First-principles data

| Formula | Symmetry | System | Method | Remark | Calculated energy band gap [eV] | experiment |
|---|---|---|---|---|---|---|
| half-Heusler ZrNiBi | - | (110) slab, t$_{film}$ = 4.4 Å | r²SCAN | - | 0.00 | - |
| La$_{2}$Y$_{2}$Ge$_{2}$O | I4/mmm, No. 139 | (100) slab, t$_{film}$ = 11.3 Å | r²SCAN+D3(BJ)-ATM | - | 0.00 | - |
| alpha-MgCl2 | R-3m | sheet, 2 layers | HLE16 | - | 7.53 | bulk MgCl2 (R-3m): band gap 9.2 eV |
| MgPdAuZn | F$\bar{4}$3m, No. 216 | - | HSEsol | - | 0.00 | - |
| ZrO$_{2}$ | - | (110) film, ca. 7 Å thick, outermost zirconium exchanged for hafnium | HSE06@PBE | - | 5.25 | - |
| Ba$_{2}$Mg$_{5}$Si$_{3}$ | P4mm, No. 99 | - | PBEsol | - | 0.00 | - |
| BrI | Cmcm | - | HSE06+D3(BJ) | - | 1.91 | - |
| YAgS2 | P3m1 | (11-20) surface, 6.0 Å film | HISS | - | 3.53 | - |
| YGa$_{4}$ | Imma, No. 74 | - | HSE06 | - | 0.00 | - |
| cotunnite-type MnF$_{2}$ | - | - | HSE06 | not the ground state | 4.54 | MnF2 (phase not stated): band gap 9.9 eV (polymorph uncertain) |
| CaAu$_{2}$SiS$_{4}$ | I222, No. 23 | - | r²SCAN | - | 1.53 | - |
| rhombohedral MnC2O6 | R-3 | two-dimensional crystal, 4 ML | PBEsol+DMFT | - | 2.42 | - |
| LaLuGa$_{2}$O$_{6}$ | R32, No. 155 | - | r²SCAN+D3(BJ)-ATM | - | 4.58 | - |
| ordered W$_{0.4}$Mo$_{0.6}$S$_{1.2}$Se$_{0.8}$ | Cm, No. 8 | sheet, 2L | r²SCAN+D3(BJ) | - | 1.30 | - |
| HfNi$_{7}$As$_{2}$ | I4/mmm, No. 139 | (100) slab, t$_{film}$ = 3.7 Å | HSE06 | - | 0.00 | - |
| NiV$_{2}$O$_{6}$ | Amm2, No. 38 | (010) slab, t$_{film}$ = 5.3 Å | PBEsol+DMFT | - | 2.50 | - |